Computed values

compound; space group; system; method; remark; isotropic hyperfine constant a(²⁹Si) [MHz]; anisotropic HF interaction constant b for ²⁹Si (defined by A∥ = a + 2b) [MHz]
4H-silicon carbide; -; oxygen–hydrogen defect pair (O_C–Hᵢ), 4H polytype, charge 0, spin 1/2, on the quasi-cubic site of C, about C1 symmetry, nucleus: Si with 1 H at 1.55 Å and 3 C at 1.86 to 1.90 Å, 3.29 Å from the atom with the most spin; r²SCAN on HSE06 geometries; "this charge is never the stable one; the isotropic part lacks core polarization"; -259; -23.5
diamond cubic Si; Fd-3m; interstitial Y, charge +1, spin 1, about C3v symmetry, nucleus: Si with 4 Si at 2.34 to 2.36 Å, 4.55 Å from the atom with the most spin, mean of 6 alike; PBEsol on HSE06 geometries; "the ground state is unsure; the isotropic part lacks core polarization"; -14.1; -0.07
alpha-quartz silica; -; niobium-for-silicon substitution (NbSi), charge 0, spin 1/2, about C2 symmetry, nucleus: Si with 4 O at 1.60 to 1.62 Å, 3.22 Å from the atom with the most spin, mean of 2 alike; DD-PBE0 on HSE06 geometries; the isotropic part lacks core polarization; -15.7; -1.17
β-silicon nitride; P6₃/m, #176; vacancy–vacancy defect pair (VN–VSi), charge +1, spin 1, on the N site with 3 Si at a mean 1.73 Å, about C1 symmetry, nucleus: Si with 4 N at 1.71 to 1.74 Å, 3.25 Å from the atom with the most spin, mean of 2 alike; DD-PBE0 on HSE06 geometries; the isotropic part lacks core polarization; 15.1; -0.66
orthorhombic disilicon dinitride oxide; Cmc2₁, #36; nitrogen–hydrogen defect pair (N_O–Hᵢ), charge +1, spin 1/2, about Cs symmetry, nucleus: Si with 1 O at 1.62 Å and 3 N at 1.72 to 1.73 Å, 3.84 Å from the atom with the most spin, mean of 2 alike; HSE; the isotropic part lacks core polarization; 2.16; -0.25